Computed values

r2SCAN meta-GGA predicts that CaYGa2 (P4/mmm) has a D(E_F) of 0.47 per eV per atom.
r2SCAN meta-GGA gives Mg4Ag3 (R-3) a Drude plasma frequency of 7.39 eV, a Fermi-surface rms average of v_F of 12.0 ×10⁵ m/s, a ρ_0λ product of 11.2 ×10⁻¹⁶ Ω m², an ω_p,min of 7.36 eV, an ω_p,max of 7.40 eV and an electrical resistivity times electron mean free path (ρ·λ) for transport along the best axis of 11.1 ×10⁻¹⁶ Ω m².
r2SCAN shifted to the HSE06 gap gives Na2Ag2HfSe4 (C2/m) a static refractive index n(0) of 2.74, a high-frequency dielectric constant of 7.51, a refractive index at 589 nm of 3.14, a long-wavelength birefringence of 0.374, an optical birefringence at 589 nm of 0.739 and a direct absorption onset at α = 1 μm⁻¹ of 1.26 eV.
r2SCAN meta-GGA predicts that Y2IrSi (Amm2) has a real dielectric function ε_1(633 nm) of -3.8 and an imaginary dielectric function ε_2(633 nm) of 18.
r2SCAN meta-GGA gives InAlN2 (I-42d) a 2p orbital population per N atom (occupied states) of 4.4 and a normalized first moment of the occupied N 2p projected density of states about the VBM of -2.17 eV.
r2SCAN meta-GGA gives Ag2Au5Zn (I4/mmm) a mean interband ε″ (800–2500 nm) of 30.
r2SCAN meta-GGA predicts that LaAlSi2 (P-3m1) has an average partial charge on lanthanum by Bader partitioning of 1.42 e, an average partial charge on aluminum by Bader partitioning of 1.82 e and an average partial charge on silicon by Bader partitioning of -1.62 e.
r2SCAN meta-GGA predicts that WRh4Pt4 (P1) has a D(E_F) of 1.02 per eV per atom.